## ordered Fe$_{3}$Ga$_{0.5}$Al$_{0.5}$ in P4/mmm
r²SCAN results
avg. Bader vol. (Fe): 12.7 Å³
avg. Bader vol. (Ga): 13.0 Å³
avg. Bader vol. (Al): 7.5 Å³

## LaPdSn in Pnma
r²SCAN results
avg. Bader vol. (La): 23.0 Å³
avg. Bader vol. (Pd): 24.4 Å³
avg. Bader vol. (Sn): 26.3 Å³

## 6-MnP4 in P-1
r²SCAN results
avg. Bader vol. (Mn): 9.9 Å³
avg. Bader vol. (P): 15.6 Å³

## Hf$_{3}$O$_{3}$N$_{2}$ in Cmc2$_{1}$
r²SCAN results
avg. Bader vol. (Hf): 10.9 Å³
avg. Bader vol. (O): 14.8 Å³
avg. Bader vol. (N): 17.4 Å³

## Sr$_{3}$LaCd$_{4}$ in P4/mmm
r²SCAN results
avg. Bader vol. (Sr): 22.6 Å³
avg. Bader vol. (La): 27.6 Å³
avg. Bader vol. (Cd): 40.7 Å³

## Ca$_{2}$Mn$_{2}$Ge$_{2}$N in C2/m
r²SCAN results
avg. Bader vol. (Ca): 13.4 Å³
avg. Bader vol. (Mn): 14.0 Å³
avg. Bader vol. (Ge): 26.7 Å³
avg. Bader vol. (N): 15.8 Å³

## CePbBa2O6 in P21/c, monoclinic
r²SCAN results
avg. Bader vol. (Ba): 23.9 Å³
avg. Bader vol. (Pb): 13.6 Å³
avg. Bader vol. (Ce): 15.1 Å³
avg. Bader vol. (O): 14.7 Å³

## Ba$_{4}$Al$_{3}$Ge$_{5}$ in P$\bar{6}$m2
r²SCAN results
avg. Bader vol. (Ba): 29.4 Å³
avg. Bader vol. (Al): 17.1 Å³
avg. Bader vol. (Ge): 34.2 Å³

## ScZrP in Pnma
r²SCAN results
avg. Bader vol. (Sc): 11.7 Å³
avg. Bader vol. (Zr): 18.7 Å³
avg. Bader vol. (P): 24.4 Å³

## Y$_{2}$Rh$_{2}$Zn in Immm
r²SCAN results
avg. Bader vol. (Y): 15.7 Å³
avg. Bader vol. (Rh): 25.2 Å³
avg. Bader vol. (Zn): 17.1 Å³

## Pr$_{2}$ZrS$_{5}$ in Pnma
r²SCAN results
avg. Bader vol. (Pr): 18.8 Å³
avg. Bader vol. (Zr): 12.6 Å³
avg. Bader vol. (S): 25.0 Å³

## CuMnCr$_{4}$Se$_{8}$ in F$\bar{4}$3m
r²SCAN results
avg. Bader vol. (Cu): 15.4 Å³
avg. Bader vol. (Mn): 14.7 Å³
avg. Bader vol. (Cr): 10.7 Å³
avg. Bader vol. (Se): 27.2 Å³

## Rb$_{2}$HgU$_{3}$Se$_{8}$ in P1
r²SCAN+rVV10 results
avg. Bader vol. (Rb): 29.3 Å³
avg. Bader vol. (Hg): 40.9 Å³
avg. Bader vol. (U): 20.3 Å³
avg. Bader vol. (Se): 38.0 Å³

## NaTlPb2I6 in R3
r²SCAN+rVV10 results
avg. Bader vol. (Na): 10.4 Å³
avg. Bader vol. (Tl): 33.4 Å³
avg. Bader vol. (Pb): 27.0 Å³
avg. Bader vol. (I): 53.4 Å³

## Zr$_{2}$Ir$_{6}$B in P4/mmm
r²SCAN results
avg. Bader vol. (Zr): 11.5 Å³
avg. Bader vol. (Ir): 17.4 Å³
avg. Bader vol. (B): 5.1 Å³

## BaMgAu$_{5}$Si$_{2}$ in P4/mmm
r²SCAN results
avg. Bader vol. (Ba): 27.6 Å³
avg. Bader vol. (Mg): 6.0 Å³
avg. Bader vol. (Au): 28.7 Å³
avg. Bader vol. (Si): 12.8 Å³

## Sr$_{2}$Pt$_{4}$AuSi$_{3}$ in P$\bar{4}$m2
r²SCAN results
avg. Bader vol. (Sr): 16.9 Å³
avg. Bader vol. (Pt): 24.3 Å³
avg. Bader vol. (Au): 20.8 Å³
avg. Bader vol. (Si): 13.3 Å³

## CrSeS in P$\bar{3}$m1
r²SCAN+rVV10 results
avg. Bader vol. (Cr): 9.5 Å³
avg. Bader vol. (Se): 24.6 Å³
avg. Bader vol. (S): 21.9 Å³

## Bi$_{2}$O$_{3}$ in P4$_{2}$/nmc
r²SCAN results
avg. Bader vol. (Bi): 20.8 Å³
avg. Bader vol. (O): 14.6 Å³

## BiTeO$_{4}$ in Cc
r²SCAN results
avg. Bader vol. (Bi): 17.8 Å³
avg. Bader vol. (Te): 12.7 Å³
avg. Bader vol. (O): 13.4 Å³

## C$_{14}$H$_{6}$Br$_{4}$F$_{4}$I$_{2}$N$_{6}$ in P$\bar{1}$
r²SCAN+rVV10 results
avg. Bader vol. (C): 8.6 Å³
avg. Bader vol. (H): 4.2 Å³
avg. Bader vol. (N): 15.4 Å³
avg. Bader vol. (I): 42.1 Å³
avg. Bader vol. (Br): 34.7 Å³
avg. Bader vol. (F): 15.1 Å³

## Ba$_{3}$Mg$_{8}$Ag$_{3}$ in Immm
r²SCAN results
avg. Bader vol. (Ba): 32.1 Å³
avg. Bader vol. (Mg): 21.6 Å³
avg. Bader vol. (Ag): 47.0 Å³

## Na$_{2}$RuO$_{3}$ in C2/c
r²SCAN results
avg. Bader vol. (Na): 7.6 Å³
avg. Bader vol. (Ru): 11.3 Å³
avg. Bader vol. (O): 13.4 Å³

## Ta$_{2}$CrMn in Fm$\bar{3}$m
r²SCAN results
avg. Bader vol. (Ta): 15.3 Å³
avg. Bader vol. (Cr): 13.0 Å³
avg. Bader vol. (Mn): 14.1 Å³